Computed values

crystal  case  method  remark  zinc-67 quadrupolar coupling C_Q [MHz]
amorphous InGaZnO4 (cooled at 3 K/ps)  Zn atom (bonded to 4 O; 3.49 Å from the defect) at interstitial H (charge -1; as a hydroxyl; nearest metals Ga at 2.2 Å, In at 2.5 Å, Zn at 2.6 Å, Ga at 2.7 Å and Ga at 2.8 Å)  HSE06 on r2SCAN geometries  such values missed their lab check; a learned potential made the glass; it may ionize in a larger cell; metals trap two of the electrons, and in HSE06 such forms are almost never as stable as charge +1; includes a lasting rearrangement of the glass; the sign means little, as η is near 1  31.2